Calculated properties

Co$_3$Fe$_2$Ge [C2/m, No. 12] / PBEsol / average nearest-neighbor distance at the 14-coordinate Ge site: 2.601 Å